Calculated properties

Compound & Space group & System & Theory & Result \\
\hline
trigonal ordered Cd$_{0.5}$Hg$_{0.5}$Te & P3m1 & neutral Te vacancy (site 2 of 6), calculated in a cell of 36 atoms & GGA-PBEsol & calculated HOMO-LUMO energy gap ΔE$_{HL}$ 0.124 eV; calculated max. energy gap near E$_F$ 0.233 eV \\
monoclinic ordered In$_{0.4}$Al$_{0.6}$P & Cm & neutral In antisite on the P site (site 5 of 5), calculated in a cell of 30 atoms & HSE & calculated HOMO-LUMO energy gap ΔE$_{HL}$ 0.395 eV; M$_{tot}$ per cell 2 μB; largest local magnetic moment (spin contribution) 0.364 μB \\
rock-salt PbSe & Fm-3m & Mg atom occupying a Pb lattice site, 1 of 16 replaced & GGA-PBEsol & calculated HOMO-LUMO energy gap ΔE$_{HL}$ 0.155 eV \\
rhombohedral Zn$_4$Cd$_3$O$_7$ & R3m & neutral Cd vacancy (site 2 of 3), calculated in a cell of 42 atoms & HSEsol & calculated HOMO-LUMO energy gap ΔE$_{HL}$ 0.077 eV; largest local magnetic moment (spin contribution) 0.684 μB \\